Within DFT-HSE06, FeBi2SnO6 (0 1 0) (space group P21/c) (12.0 Å thick layer) is found to have a mean nearest-neighbour distance of 2.057 Å, a height difference between the highest and lowest nuclei in the film of 11.23 Å and a minimum interatomic distance of 1.965 Å.
Ir4As4TeSe3 (space group R3) was studied in DFT-PBEsol, where its K0 equals 169 GPa.
Se substituting for S in Ba2SH2 (space group P-3m1) (1 in 6) was studied in DFT-HSE06, where its substitution energy equals 0.08 eV.
Within rVV10, a nanosheet of magnesium iodide (space group P3m1) (1-layer slab) is found to have an energy of cleavage of 0.25 J/m^2.